{"compound": "low-density a-InGaZnO4 model with ρ = 5.24 g·cm⁻³", "system": "O atom (bonded to 2 Ga and 1 Zn; 3.03 Å from the defect) at an O vacancy holding one H (charge +1; as H on metal; the missing O was bonded to 2 Ga and 1 Zn; nearest metals Ga at 1.7 Å, Ga at 1.8 Å, Zn at 3.4 Å, Ga at 3.9 Å and In at 3.9 Å)", "method": "HSE06 on r2SCAN geometries", "remark": "such values missed their lab check; a learned potential made the glass", "¹⁷O quadrupole coupling constant (C_Q) [MHz]": 4.83}
{"compound": "amorphous Ga2O3 (a-Ga2O3)", "system": "O atom (bonded to 3 Ga; 3.70 Å from the defect) at interstitial H (charge +1; as a hydroxyl; nearest metals Ga at 2.4 Å, Ga at 2.5 Å, Ga at 2.8 Å, Ga at 3.3 Å and Ga at 3.3 Å)", "method": "HSE06 on r2SCAN geometries", "remark": "such values missed their lab check; a learned potential made the glass; includes a lasting rearrangement of the glass", "¹⁷O quadrupole coupling constant (C_Q) [MHz]": 5.20}